trippkeite (As₂CuO₄) | HSE06+D3, Reuss's bound, as under hydrostatic pressure | bulk modulus B 37 GPa